{"compound": "CdSn3O4", "system": "2D form", "method": "PBE+D3(BJ)", "remark": "doubtful: a label or description may not fit the structure that was computed", "mean density of states in a window of roughly ±0.4 eV centred on EF [states/eV per atom]": 0.003}
{"compound": "monoclinic CoAl5", "space_group": "#10", "system": "Vac_Al (q = 0) center (next to 10 Al and 2 Co), 36-atom cell", "method": "LDA", "mean density of states in a window of roughly ±0.4 eV centred on EF [states/eV per atom]": 0.440}
{"compound": "Ta3W3Al2", "space_group": "R32", "system": "Si substituting for Al, 12.5% Si", "method": "AM05", "remark": "doubtful", "mean density of states in a window of roughly ±0.4 eV centred on EF [states/eV per atom]": 0.659}
{"compound": "hexagonal NbW2CN2", "space_group": "#187", "system": "As_N center, 1 in 8", "method": "rev-vdW-DF2", "mean density of states in a window of roughly ±0.4 eV centred on EF [states/eV per atom]": 0.278}
{"compound": "tetragonal TaNbC2", "space_group": "#123", "system": "Ti_Ta center, 12.5% Ti", "method": "PBE", "mean density of states in a window of roughly ±0.4 eV centred on EF [states/eV per atom]": 0.335}
{"compound": "monoclinic SnCSi10", "space_group": "#8", "method": "AM05", "mean density of states in a window of roughly ±0.4 eV centred on EF [states/eV per atom]": 0.101}
{"compound": "orthorhombic Mo3NiB3", "space_group": "#63", "method": "PW91", "mean density of states in a window of roughly ±0.4 eV centred on EF [states/eV per atom]": 0.389}
{"compound": "fcc copper", "system": "H_i (q = 0) center, 27-atom cell", "method": "PBE+D3(BJ)", "mean density of states in a window of roughly ±0.4 eV centred on EF [states/eV per atom]": 0.296}
{"compound": "RuIrSi2", "space_group": "P4/mmm", "system": "In substituting for Ir, 1 in 8", "method": "PBEsol", "mean density of states in a window of roughly ±0.4 eV centred on EF [states/eV per atom]": 0.659}
{"compound": "hexagonal Pt2Sn3", "space_group": "#194", "system": "Bi_Sn center (6-fold site), 5.56% Bi", "method": "r2SCAN", "mean density of states in a window of roughly ±0.4 eV centred on EF [states/eV per atom]": 0.299}
{"compound": "hexagonal BiVS4", "space_group": "#187", "system": "Sn_Bi center, 1 in 4", "method": "PBE+D3(BJ)", "mean density of states in a window of roughly ±0.4 eV centred on EF [states/eV per atom]": 0.653, "spin polarization near EF [%]": -9.00, "cell spin magnetic moment [Bohr magnetons]": 2.128, "highest spin moment of any atom [Bohr magnetons]": 0.625}
{"compound": "NiAs-type nickel monotelluride", "system": "Ga_Ni center, under +0.5% of biaxial strain in the (0001) plane, 1 in 16", "method": "PBEsol", "mean density of states in a window of roughly ±0.4 eV centred on EF [states/eV per atom]": 0.617}